Calculated properties

| Compound | System | Method | Remark | Result |
|---|---|---|---|---|
| bare W(110) | HfCl4 adsorbed on a full inhibitor layer of (dimethylamino)trimethylsilane (bound by SiMe3(NMe2) → SiC5H14N* + ½ H2; 2.0 per nm²), 1.48 nm² cell, gas at 10 Pa | transition-state theory on optB88-vdW//r2SCAN+rVV10 | not checked against measurements; it binds more strongly between the inhibitors; with estimated vibrations | base-10 logarithm of the equilibrium fractional coverage of the intact adsorbate at 250 °C, without reactions -8.5 |
| Ru(0001)-p(2×2)-O (θ = 1/4, hcp sites) | surface Ru atom (bonded to O and 9 Ru, and to 2 O of the adsorbate; 1.0 Å below the adsorbate-free surface's top heavy atom) beside reacted RuO4 (split into O2Ru (on Ru) and 2 × O (on Ru)), 0.99 nm⁻² coverage | r2SCAN+rVV10 | other products may be lower | bond distance R(Ru–O) 2.03 angstrom; smallest bonded Ru–Ru distance 2.68 angstrom; largest bond length d(Ru–Ru) 2.79 angstrom; substrate–adsorbate bond distance d(Ru–O) 2.04 angstrom |